Calculated properties

At the DFT (r2SCAN) level, SmZn5 in P6/mmm, no. 191 shows a free-carrier plasma frequency of 4.8 eV, a r.m.s. band velocity at the Fermi level of 0.71 ×10⁶ m/s, a N(EF) for both spins of 0.30 per eV per atom, a λe-ph of 0.46, a transport electron-phonon coupling constant of 0.46 and a λtr-weighted median phonon energy of 11 meV.

At the DFT (r2SCAN) level, Mg2AgAu4Zn in P4/mmm, no. 123 shows a Drude plasma frequency in the a direction of 8.3 eV and a ħω_p,c of 7.6 eV.

According to DFT (r2SCAN), SrNi3Ge2 in P6_3/mmc, no. 194 has a Drude plasma frequency in the a direction of 5.9 eV and a ħω_p,c of 1.2 eV.

At the DFT (r2SCAN) level, TmRuGe in Pnma, no. 62 shows a free-carrier plasma frequency of 3.2 eV, a r.m.s. band velocity at the Fermi level of 0.30 ×10⁶ m/s, an Allen–Dynes logarithmically averaged phonon energy of 13 meV, an Allen–Dynes root-mean-square phonon frequency ω2 of 16 meV, an electron-phonon coupling constant λ times mean square phonon energy of 160 meV² and a phonon energy at which the cumulative electron-phonon coupling λ(ω) reaches half its total of 14 meV.

At the DFT (r2SCAN) level, Sc3Rh5B2 in P4/mbm, no. 127 shows a free-carrier plasma frequency of 3.7 eV, a r.m.s. band velocity at the Fermi level of 0.45 ×10⁶ m/s, a N(EF) for both spins of 0.37 per eV per atom, a λe-ph of 0.23, a transport electron-phonon coupling constant of 0.23 and a λtr-weighted median phonon energy of 20 meV.

According to DFT (r2SCAN), Ti3Mn2Ag in P4/mmm, no. 123 has a free-carrier plasma frequency of 3.5 eV, a r.m.s. band velocity at the Fermi level of 0.37 ×10⁶ m/s, a N(EF) for both spins of 0.50 per eV per atom, a λe-ph of 0.32, a transport electron-phonon coupling constant of 0.32 and a λtr-weighted median phonon energy of 22 meV.

At the DFT (r2SCAN) level, TiTe4 in P4/mcc, no. 124 shows a free-carrier plasma frequency of 2.0 eV, a r.m.s. band velocity at the Fermi level of 0.38 ×10⁶ m/s, a N(EF) for both spins of 0.31 per eV per atom, a λe-ph of 0.28, a transport electron-phonon coupling constant of 0.33 and a λtr-weighted median phonon energy of 11 meV.

According to DFT (r2SCAN), ThMg2 in Fd-3m, no. 227 has a free-carrier plasma frequency of 3.7 eV, a r.m.s. band velocity at the Fermi level of 0.41 ×10⁶ m/s, an Allen–Dynes logarithmically averaged phonon energy of 7.1 meV, an Allen–Dynes root-mean-square phonon frequency ω2 of 11 meV, an electron-phonon coupling constant λ times mean square phonon energy of 79 meV² and a phonon energy at which the cumulative electron-phonon coupling λ(ω) reaches half its total of 6.5 meV.

At the DFT (r2SCAN) level, Y4Ru3Zn in P4/mmm, no. 123 shows a free-carrier plasma frequency of 4.4 eV, a r.m.s. band velocity at the Fermi level of 0.54 ×10⁶ m/s, an Allen–Dynes logarithmically averaged phonon energy of 14 meV, an Allen–Dynes root-mean-square phonon frequency ω2 of 16 meV, an electron-phonon coupling constant λ times mean square phonon energy of 58 meV² and a phonon energy at which the cumulative electron-phonon coupling λ(ω) reaches half its total of 14 meV.

At the DFT (r2SCAN) level, Sc3GeN in Cmcm, no. 63 shows a free-carrier plasma frequency of 3.4 eV, a r.m.s. band velocity at the Fermi level of 0.38 ×10⁶ m/s, a N(EF) for both spins of 0.52 per eV per atom, a λe-ph of 0.31, a transport electron-phonon coupling constant of 0.49 and a λtr-weighted median phonon energy of 18 meV.

According to DFT (r2SCAN), Zr8RhPd3 in P4/mmm, no. 123 has a Drude plasma frequency in the a direction of 4.4 eV and a ħω_p,c of 3.0 eV.

At the DFT (r2SCAN) level, NdZn3 in Pnma, no. 62 shows a Drude plasma frequency in the a direction of 3.3 eV, a ħω_p,b of 3.2 eV and a ħω_p,c of 3.4 eV.